Simulation summary

Within DFT-r2SCAN, Mg₄PuN₅ (space group I4/m) is found to have a calculated bandgap of 1.21 eV.

Within DFT-HSE06, Cu₂InIrO₆ (space group C2/c) is found to have a calculated bandgap of 1.25 eV.

ZrAs₂Te (space group Pm) was studied in DFT-HSE06, where its calculated bandgap equals 0.23 eV.

Within DFT-HSE06, RbTeSe (space group C2) is found to have a calculated bandgap of 1.24 eV.

C₁₁H₁₁F₃N₂O₄S (space group P1̄) was studied in DFT-HSE06, where its calculated bandgap equals 3.84 eV.

Ti₂CrSi₆ (space group C222) was studied in DFT-r2SCAN, where its calculated bandgap equals 0.00 eV.

Within DFT-HSE06, Ba₂MnO₃ (space group C2/c) is found to have a calculated bandgap of 3.49 eV.

Within DFT-HSE06, TlMnFe₂Br₈ (space group Cm) is found to have a calculated bandgap of 1.64 eV.